Computed values

## Cu₂CdSiS₄ (Ama2)
r2SCAN+SOC results
remark: doubtful: it includes the strain energy of another functional's geometry
heat of formation: -0.50 eV/atom

## Cu₂SrGeS₄ (I4̄2m)
r2SCAN results
heat of formation: -0.91 eV/atom

## V₂CoAuNi₈ (P4̄m2)
PBEsol results
heat of formation: -0.03 eV/atom

## ZnLa₅S₈ (I4̄)
r2SCAN+SOC results
heat of formation: -2.21 eV/atom